Computed values

## single interstitial Rh atom in a-Zr2Al2O7, net charge 0, mean of per-cell minimum-energy sites
DFT-r2SCAN results
remark: this method missed its lab check; a learned potential made the glass
shortest interatomic distance from Rh: 2.11 Å

## single interstitial Rh atom in a-La2O3, net charge 0, mean of per-cell minimum-energy sites
DFT-r2SCAN results
remark: this method missed its lab check; a learned potential made the glass; an electronic state is unsure
shortest interatomic distance from Rh: 2.06 Å